Simulation summary

Task: estimate the r²SCAN ΔSCF on r²SCAN+rVV10 geometries result for a surface Ru atom (bonded to 9 Ru, and to C and Cr of the adsorbate; level with the adsorbate-free surface's top heavy atom) beside reacted Cr(CO)6 (split into C4CrO4 (on Ru) and 2 × CO (on Ru)) on adsorbate-free Ru(0001) (at a coverage of 0.99/nm²) (remark: its lab check passed, but had no case like this; other products may be lower).
Answer: Ru 3d5/2 core-level binding energy relative to E$_{F}$ (calibrated against one experimental peak) 279.85 eV, ΔBE(Ru 3d5/2) vs. the substrate peak -0.15 eV, Ru 3d5/2 XPS shift due to initial-state effects, measured from the substrate's own peak -0.20 eV and relaxation contribution to the Ru 3d5/2 chemical shift with respect to the substrate peak 0.05 eV